First-principles data

When cubic Rh7Au (space group Fm-3m) (+2.4% uniaxial strain along [110], other dimensions held) is calculated with DFT (r2SCAN), the D(E) averaged from about 0.2 eV below to about 0.2 eV above EF is 1.655 states/eV per atom and the uniaxial tensile stress (negative in compression) is 9.256 GPa.

When monoclinic ScSbSe3 (space group P21/m) (-0.8% biaxial strain in the (001) plane) is calculated with LAK, the orientationally averaged effective hole mass (harmonic average) is 0.636 m_0.

We ran DFT (r2SCAN) on rhombohedral GaZnPd2Y4 (space group R-3m) and found that its volumetric mass density is 6.600 g/cm^3, its avg. NN distance rNN is 3.050 angstrom, its cell parameter a is 4.996 angstrom, its cell parameter along the c axis is 24.57 angstrom and its mean bond length between the Pd site and its 14 nearest neighbours is 3.266 angstrom.

We ran hybrid DFT (HSE06) on Ca2MgNi4Al3 (space group P-4m2) (+1.6% uniaxial strain along [001]) and found that its calculated E_gap is 0.0 eV.

We ran DFT-PBEsol on rhombohedral In2Bi2BaO7 (space group R32) and found that its heat of formation is -1.6 eV per atom.

When orthorhombic AlZr3N (space group Cmcm) (-1.5% uniaxial strain along [001]) is calculated with DFT (r2SCAN), the V/N is 17 Å³/atom.

We ran hybrid DFT (HSE06) on CaNi3SiGe3O12 (space group R-3) and found that its heat of formation is -1.9 eV per atom.

When LiNbRuGe (space group F-43m) is calculated with DFT-PBEsol, the lowest ω_opt(Γ) (< 0 if imaginary) is 194.3 1/cm, the mean high-frequency relative permittivity is 25.12, the isotropically averaged refractive index n(λ → ∞) is 5.012 and the birefringence (ne − no) is 0.000.

When tetragonal Au4NbMg3 (space group P4/mmm) is calculated with PET-OMat-S (machine-learned potential), the V/N is 18 Å³/atom.

We ran hybrid DFT (HSE06) on cubic In (indium) (space group Im-3m) and found that its D(E) averaged from about 0.2 eV below to about 0.2 eV above EF is 0.441 states/eV per atom, its average vF is 15.79 10⁵ m/s, its C11 is 37.69 GPa, its C12 is 38.45 GPa and its C44 is 9.24 GPa.

When monoclinic AlMn3Te6 (space group Pm) (at 4.5 GPa) is calculated with hybrid DFT (HSE06), the calculated E_gap is 0.0 eV.

When cubic Ba2BiTaO6 (space group Fm-3m) (at 10 GPa) is calculated with DFT-PBEsol, the orientationally averaged effective hole mass (harmonic average) is 0.340 m_0.

When tetragonal MoSnO4 (space group I41md) is calculated with DFT (r2SCAN), the cell parameter a is 6.648 angstrom, the cell parameter along the c axis is 6.423 angstrom, the volumetric mass density is 6.521 g/cm^3 and the avg. NN distance rNN is 2.025 angstrom.

We ran SCAN+rVV10 on tetragonal HfTe (space group I41md) and found that its V/N is 23 Å³/atom.

When La3Co7Pd2 (space group R-3m) (on the lattice of La3Ir7Pd2) is calculated with optB88-vdW, the calculated E_gap is 0.0 eV.

We ran hybrid DFT (HSE06) on tetragonal CdPt2Cr (space group P4/mmm) and found that its V/N is 16 Å³/atom.

When monoclinic VW2S3Se3 (space group Cm) (+3% biaxial strain in the (100) plane) is calculated with mBEEF, the D(E) averaged from about 0.2 eV below to about 0.2 eV above EF is 0.363 states/eV per atom.

When orthorhombic AgPd4Mo (space group Pmmm) (+2.4% biaxial strain in the (010) plane) is calculated with WC, the D(E) averaged from about 0.2 eV below to about 0.2 eV above EF is 0.598 states/eV per atom.

When 3R-molybdenum diselenide is calculated with GFN1-xTB (tight binding) (remark: doubtful: it relaxed to a cell whose proportions differ from the given one's by over 8%), the V/N is 20 Å³/atom.

When B2 cobalt aluminide (space group Pm-3m) is calculated with SevenNet-0 (machine-learned potential), the incompressibility is 193 GPa. Measurements on CoAl (Pm-3m) find a bulk modulus of 162 GPa (CsCl type).

When Pt3AuGa4 (space group P4/mmm) is calculated with BEEF-vdW, the V/N is 16 Å³/atom.

We ran r2SCAN+rVV10 on orthorhombic ordered HfRuSi0.5Ge1.5 (space group Amm2) and found that its V/N is 16 Å³/atom.

When cubic In2Ge (space group Fm-3m) is calculated with PET-OMat-S (machine-learned potential), the V/N is 27 Å³/atom.

When tetragonal GaNiPt2 (space group P4/mmm) is calculated with DFT (r2SCAN), the cell parameter a is 3.899 angstrom, the cell parameter along the c axis is 3.623 angstrom, the volumetric mass density is 15.63 g/cm^3 and the avg. NN distance rNN is 2.661 angstrom.

When Sc2InS (space group R3m) (+2.25% shear strain between [0001] and [1-100]) is calculated with DFT (r2SCAN), the D(E) averaged from about 0.2 eV below to about 0.2 eV above EF is 0.513 states/eV per atom, the average vF is 3.801 10⁵ m/s, the E(ε) − E(0) is 1.799 meV atom⁻¹ and the τ is 1.227 GPa.

When cubic Pt4LaBa (space group F-43m) is calculated with DFT (r2SCAN), the D(E) averaged from about 0.2 eV below to about 0.2 eV above EF is 0.656 states/eV per atom, the polycrystalline shear modulus in the Voigt-Reuss-Hill approximation is 45.16 GPa, the Hill-averaged Young's modulus is 122.0 GPa, the C11 is 186.9 GPa, the C12 is 110.5 GPa and the C44 is 50.50 GPa.

We ran MS1 on tetragonal Au2MnSc (space group P4/mmm) (on the lattice of ScMnPt2) and found that its D(E) averaged from about 0.2 eV below to about 0.2 eV above EF is 0.619 states/eV per atom, its average vF is 5.404 10⁵ m/s, its degree of spin polarisation around EF is -16.76 % and its maximum local spin moment is 3.710 μ_B.

We ran BEEF-vdW on orthorhombic Cu2Co5 (space group Immm) and found that its D(E) averaged from about 0.2 eV below to about 0.2 eV above EF is 1.080 states/eV per atom, its degree of spin polarisation around EF is -73.10 % and its maximum local spin moment is 1.669 μ_B.

When Ba2SnTe3 (space group C2/c) (at 4.5 GPa) is calculated with TASK, the calculated E_gap is 2.0 eV.

When monoclinic BiNiF5 (space group C2/c) (spins 90° spiral) is calculated with DFT-PBEsol, the maximum local spin moment is 1.650 μ_B and the relative energy E_rel (ferromagnetic start = 0) is -20.91 meV per Ni atom.

When tetragonal ordered Fe2CoSi0.5Ge0.5 (space group P-4m2) (+2.25% shear strain between [001] and [100]) is calculated with optPBE-vdW, the net magnetization is 1.2 Bohr magnetons per atom.

We ran SevenNet-0 (machine-learned potential) on orthorhombic AlCuPt2 (space group Pmmm) (remark: without LO-TO splitting) and found that its highest optical phonon frequency at Γ is 295 1/cm.